orthorhombic LaMg₄Co (Pmma) / r²SCAN / width of the photon-energy range with hyperbolic dispersion 0.00 eV / average interband contribution to Im(ε) in the 800–2500 nm range 40
rhombohedral Ag₂Ga₅ (R3̄m) / r²SCAN / DOS(EF) 0.34 per eV per atom